DFT results

r2SCAN meta-GGA gives monoclinic MgInAl (space group C2/m, no. 12) an In 5s contribution to N(EF) in states per eV per In atom of 0.11, an In 5p contribution to N(EF) in states per eV per In atom of 0.42 and an Al 3p contribution to N(EF) in states per eV per Al atom of 0.35. r2SCAN meta-GGA predicts that tetragonal Y4Cu3O4S4 (space group I-42m, no. 121) has an Y 4d contribution to N(EF) in states per eV per Y atom of 0.042, a Cu 3d contribution to N(EF) in states per eV per Cu atom of 0.79, an O 2p contribution to N(EF) in states per eV per O atom of 0.058 and a S 3p contribution to N(EF) in states per eV per S atom of 0.77. r2SCAN meta-GGA gives orthorhombic Nb12InSb3 (space group Pmmm, no. 47) a Nb 4d contribution to N(EF) in states per eV per Nb atom of 1.21, an In 5s contribution to N(EF) in states per eV per In atom of 0.032, an In 5p contribution to N(EF) in states per eV per In atom of 0.44, a Sb 5s contribution to N(EF) in states per eV per Sb atom of 0.022 and a Sb 5p contribution to N(EF) in states per eV per Sb atom of 0.14. r2SCAN meta-GGA gives orthorhombic DyNiGa2 (space group Cmcm, no. 63) a Dy 5d contribution to N(EF) in states per eV per Dy atom of 0.55, a Ni 3d contribution to N(EF) in states per eV per Ni atom of 0.30, a Ga 4s contribution to N(EF) in states per eV per Ga atom of 0.021 and a Ga 4p contribution to N(EF) in states per eV per Ga atom of 0.24. r2SCAN meta-GGA predicts that orthorhombic Fe3Pt (space group Cmcm, no. 63) has a Fe 3d contribution to N(EF) in states per eV per Fe atom of 0.57 and a Pt 5d contribution to N(EF) in states per eV per Pt atom of 0.33. r2SCAN meta-GGA predicts that NiRh4Ir7 (space group P-1) has a Ni 3d contribution to N(EF) in states per eV per Ni atom of 1.22, a Rh 4d contribution to N(EF) in states per eV per Rh atom of 1.21 and an Ir 5d contribution to N(EF) in states per eV per Ir atom of 0.99. r2SCAN meta-GGA predicts that monoclinic MgRh2Cu (space group C2/m, no. 12) has a Rh 4d contribution to N(EF) in states per eV per Rh atom of 1.05 and a Cu 3d contribution to N(EF) in states per eV per Cu atom of 0.23. r2SCAN meta-GGA predicts that monoclinic Ti3Rh2Pt2 (space group C2/m, no. 12) has a Ti 3d contribution to N(EF) in states per eV per Ti atom of 1.04, a Rh 4d contribution to N(EF) in states per eV per Rh atom of 0.39 and a Pt 5d contribution to N(EF) in states per eV per Pt atom of 0.20. r2SCAN meta-GGA gives V2WAl (space group P4/mmm) a V 3d contribution to N(EF) in states per eV per V atom of 0.85, a W 5d contribution to N(EF) in states per eV per W atom of 0.24 and an Al 3p contribution to N(EF) in states per eV per Al atom of 0.054. r2SCAN meta-GGA gives Mo15Se19 (space group P63/m) a Mo 4d contribution to N(EF) in states per eV per Mo atom of 0.72 and a Se 4p contribution to N(EF) in states per eV per Se atom of 0.29. r2SCAN meta-GGA gives tetragonal Nb2Pt9Ag (space group P4/mmm, no. 123) a Nb 4d contribution to N(EF) in states per eV per Nb atom of 0.32, a Pt 5d contribution to N(EF) in states per eV per Pt atom of 0.43 and an Ag 4d contribution to N(EF) in states per eV per Ag atom of 0.19. r2SCAN meta-GGA gives tetragonal ScMg2Pd5 (space group I4/mmm, no. 139) a Sc 3d contribution to N(EF) in states per eV per Sc atom of 0.48 and a Pd 4d contribution to N(EF) in states per eV per Pd atom of 0.13. r2SCAN meta-GGA predicts that Sr2InGa7 (space group P-4m2) has a Sr 4d contribution to N(EF) in states per eV per Sr atom of 0.16, an In 5s contribution to N(EF) in states per eV per In atom of 0.080, an In 5p contribution to N(EF) in states per eV per In atom of 0.17, a Ga 4s contribution to N(EF) in states per eV per Ga atom of 0.041 and a Ga 4p contribution to N(EF) in states per eV per Ga atom of 0.19. r2SCAN meta-GGA predicts that tetragonal CaCu4Ag8 (space group I4/mmm, no. 139) has a Ca 3d contribution to N(EF) in states per eV per Ca atom of 0.32, a Cu 3d contribution to N(EF) in states per eV per Cu atom of 0.094 and an Ag 4d contribution to N(EF) in states per eV per Ag atom of 0.038. r2SCAN meta-GGA gives tetragonal Ba5SnGe2 (space group I4/mcm, no. 140) a Ba 5d contribution to N(EF) in states per eV per Ba atom of 0.21, a Sn 5s contribution to N(EF) in states per eV per Sn atom of 0.004, a Sn 5p contribution to N(EF) in states per eV per Sn atom of 0.070, a Ge 4s contribution to N(EF) in states per eV per Ge atom of 0.016 and a Ge 4p contribution to N(EF) in states per eV per Ge atom of 0.18. r2SCAN meta-GGA predicts that monoclinic Mg2Ni2Sn (space group C2/c, no. 15) has a Ni 3d contribution to N(EF) in states per eV per Ni atom of 0.58, a Sn 5s contribution to N(EF) in states per eV per Sn atom of 0.053 and a Sn 5p contribution to N(EF) in states per eV per Sn atom of 0.51. r2SCAN meta-GGA predicts that tetragonal La2Ni4AgSb3 (space group P-4m2, no. 115) has a La 5d contribution to N(EF) in states per eV per La atom of 0.54, a La 4f contribution to N(EF) in states per eV per La atom of 0.075, a Ni 3d contribution to N(EF) in states per eV per Ni atom of 0.49, an Ag 4d contribution to N(EF) in states per eV per Ag atom of 0.047, a Sb 5s contribution to N(EF) in states per eV per Sb atom of 0.016 and a Sb 5p contribution to N(EF) in states per eV per Sb atom of 0.26. r2SCAN meta-GGA predicts that CaCu8Zn4 (space group I4/mmm) has a Ca 3d contribution to N(EF) in states per eV per Ca atom of 0.45, a Cu 3d contribution to N(EF) in states per eV per Cu atom of 0.089 and a Zn 3d contribution to N(EF) in states per eV per Zn atom of 0.009. r²SCAN+rVV10 predicts that rhombohedral MgTi4Te8 (space group R-3m, no. 166) has a Ti 3d contribution to N(EF) in states per eV per Ti atom of 1.32, a Te 5s contribution to N(EF) in states per eV per Te atom of 0.007 and a Te 5p contribution to N(EF) in states per eV per Te atom of 0.13. r2SCAN meta-GGA gives monoclinic HfZrTiNi2Pd2As4 (space group Pm, no. 6) an As 4p contribution to N(EF) in states per eV per As atom of 0.063. r2SCAN meta-GGA predicts that orthorhombic Y3Pt4Ga4 (space group Immm, no. 71) has an Y 4d contribution to N(EF) in states per eV per Y atom of 0.78, a Pt 5d contribution to N(EF) in states per eV per Pt atom of 0.20, a Ga 4s contribution to N(EF) in states per eV per Ga atom of 0.047 and a Ga 4p contribution to N(EF) in states per eV per Ga atom of 0.40. r2SCAN meta-GGA predicts that orthorhombic Y2Ir3Si5 (space group Ibam, no. 72) has an Y 4d contribution to N(EF) in states per eV per Y atom of 0.41, an Ir 5d contribution to N(EF) in states per eV per Ir atom of 0.30 and a Si 3p contribution to N(EF) in states per eV per Si atom of 0.22. r2SCAN meta-GGA predicts that orthorhombic Sr2Pd5Cu5 (space group Pmmm, no. 47) has a Sr 4d contribution to N(EF) in states per eV per Sr atom of 0.22, a Pd 4d contribution to N(EF) in states per eV per Pd atom of 0.20 and a Cu 3d contribution to N(EF) in states per eV per Cu atom of 0.083. r2SCAN meta-GGA predicts that monoclinic La3Mg7Zn4 (space group C2/m, no. 12) has a La 5d contribution to N(EF) in states per eV per La atom of 1.62, a La 4f contribution to N(EF) in states per eV per La atom of 0.11 and a Zn 3d contribution to N(EF) in states per eV per Zn atom of 0.007.